First-principles data

rev-vdW-DF2 on r²SCAN+rVV10 geometries gives one Mo atom on free-standing monolayer 1H-WS2 with a vacancy of one W and three of its S neighbours (cut from the upper face) (remark: the same calculation in r2SCAN+rVV10 missed its lab check; the top is a crossing of two electronic states) an E_TS (through-sheet penetration, free atom = 0) of -7.18 eV and an energy change from an adatom on the pristine sheet to the transition state for crossing the sheet of -6.20 eV.
PBEsol predicts that Ta (tantalum) in Im3̄m, no. 229 (under a constant hydrostatic tension of 2 GPa, in shear on (112) along [-1-11], other stresses relaxed, stress and strain counted from the hydrostatic state) (remark: past the first instability in r2SCAN) has a true shear stress at a shear strain of 17.5% of 6.63 GPa, a true shear stress at a shear strain of 19.6% of 6.73 GPa, a true shear stress at a shear strain of 21% of 6.70 GPa, a true shear stress at a shear strain of 22.8% of 6.50 GPa and a true shear stress at a shear strain of 24.5% of 6.01 GPa.
r2SCAN gives interstitial Ag in InGaZnO4 in P2/m (with its cations ordered, in the lowest form on its migration path) (remark: a rival form or path lies close; energies and stresses disagree on it; not checked against measurements) a relaxation volume at charge +1, Fermi level at the top of the valence band of 22.9 Å^3 and a defect relaxation volume in charge state +1 at E_F = E_CBM of 26.1 Å^3.
transition-state theory on r²SCAN+rVV10 predicts that the reaction AlMe2(OiPr) → AlMe(OiPr)* + Me* (AlMe2(OiPr) = isopropoxodimethylaluminium) on bare Co(0001) (0.84 nm² cell, gas at 10 Pa) (remark: this method missed its lab check on sticking probabilities; no saddle was found; the product can fall back, so it assumes a further step that takes 1 s) has a base-10 logarithm of the per-site net rate in s⁻¹ at 150 °C, assuming no competing reactions of 4.4, a base-10 logarithm of the per-site net rate in s⁻¹ at 250 °C, assuming no competing reactions of 4.3, a base-10 logarithm of the per-site net rate in s⁻¹ at 350 °C, assuming no competing reactions of 3.4 and a base-10 logarithm of the per-site net rate in s⁻¹ at 450 °C, assuming no competing reactions of 0.9.